## YCo2NiGa4 [R-3m], -1.5% uniaxial strain along [0001]
OFR2 results
theoretical electronic band gap: 0.0 eV

## TmCsTe₂ [R3̄m], using the TmTlTe₂ cell parameters
HSE results
remark: doubtful
theoretical electronic band gap: 1.5 eV

## Mn₂InN [P6₃/mmc]
HSE results
remark: not the ground state
theoretical electronic band gap: 0.0 eV

## SrYLuF₈ [C2/c]
HSE results
theoretical electronic band gap: 9.4 eV

## PbSr₄O₅ [C2/m]
HSE results
theoretical electronic band gap: 3.9 eV

## Mg₄Cd₄Te₃SSe₄ [P1]
HSE results
theoretical electronic band gap: 0.6 eV

## BaCdNH [P6₃mc]
DD-r2SCANH results
theoretical electronic band gap: 2.2 eV

## Zr₂TiVS₈ [P3̄m1], 1 GPa
HSE06+D3(BJ) results
theoretical electronic band gap: 0.0 eV

## InAl₂AsSb₂ [Cm]
HSE results
theoretical electronic band gap: 1.2 eV

## PdAg2Se [Cmcm], on the lattice of PdAg2S
HSE results
theoretical electronic band gap: 0.0 eV

## MgZnSe₂ [R3m], under biaxial strain of +2.4% in the (101̄0) plane
sX-LDA results
theoretical electronic band gap: 2.2 eV

## ZrCoGe [Pnma], under biaxial strain of +0.5% in the (001) plane
HSE results
theoretical electronic band gap: 0.0 eV